We ran HSE06 on N on O's site next to Y on Ti's site in anatase TiO2 (space group I41/amd) (charge +1, spin 1/2, about Cs symmetry, nucleus: Ti with 5 O at 1.79 to 2.03 Å and 1 N at 2.13 Å, 2.13 Å from the atom with the most spin) and found that its site-projected net spin of p character (PAW sphere) is -0.002 electrons and its integrated d spin density inside the atomic PAW sphere is -0.008 electrons.
When the Ga<sub>Al</sub>-N<sub>i</sub> associate in AlN (charge +1, spin 1, about Cs symmetry, nucleus: N with 3 Al at 1.87 to 1.91 Å and 1 Ga at 1.89 Å, 2.85 Å from the atom with the most spin, mean of 2 alike) is calculated with HSE06, the site-projected net spin of p character (PAW sphere) is 0.021 electrons.